Computed values

* bixbyite In2O3 (space group Ia-3), N on O's site next to interstitial F, charge -1, spin 1/2, about C1 symmetry, nucleus: In with 5 O at 2.12 to 2.27 Å and 1 F at 2.22 Å, 2.57 Å from the atom with the most spin: r²SCAN on HSE06 geometries (remark: a lower, rearranged state exists) quadrupole coupling eQVzz/h of ¹¹⁵In -130 MHz, net spin on the atom (in its Voronoi cell) 0.011 electrons
* InGaZnO4 (space group P2/m), Sn on Ga's site next to a vacancy of Zn, Ga and Zn ordered in rows, charge 0, spin 1/2, about C1 symmetry, nucleus: In with 6 O at 2.13 to 2.21 Å, 2.2 Å from the atom with the most spin: r²SCAN on HSE06 geometries (remark: this charge is never the stable one) quadrupole coupling eQVzz/h of ¹¹⁵In 141 MHz, net spin on the atom (in its Voronoi cell) -0.006 electrons